We ran G0W0@ωB97X-D3(BJ)//ωB97X-D3(BJ) on gaseous ZnMeEt (name: ethyl(methyl)zinc) (remark: not checked against measurements) and found that its binding energy of occupied level 8, counted from the highest, with levels of like energy grouped is 16.4 eV, its binding energy of occupied level 9, counted from the highest, with levels of like energy grouped is 16.6 eV, its binding energy of occupied level 10, counted from the highest, with levels of like energy grouped is 19.9 eV, its binding energy of occupied level 11, counted from the highest, with levels of like energy grouped is 21.7 eV and its binding energy of occupied level 12, counted from the highest, with levels of like energy grouped is 23.7 eV.